First-principles data

According to MACE-MPA-0 (machine-learned potential), La3Ga5SnO14 (space group P321) has a formation energy of -2.58 eV/atom.